We ran r2SCAN meta-GGA on a (100) film of YMnAl (approximately 10 Å thick, indexed in the unit cell of the ordered structure) and found that its theoretical band gap is 0.0 eV. We ran HSE06@PBE on the (112̄0) surface plane of InAl₂As₃ (P3m1, #156) (8.3 Å thin film) and found that its theoretical band gap is 1.8 eV. When the (1 0 0) surface plane of TiSi (Cmmm, #65) (9.0 Å thin film) is calculated with r2SCAN+rVV10, the theoretical band gap is 0.0 eV. In the lab, bulk TiSi (Pnma) shows a band gap of 0 eV (metallic, no gap). We ran DFT-LDA on the (112̄0) surface plane of YCoO₃ (R3̄c, #167) (10.7 Å thin film) (remark: doubtful: the gap is so narrow that the bands may be crossed or inverted) and found that its theoretical band gap is 0.1 eV.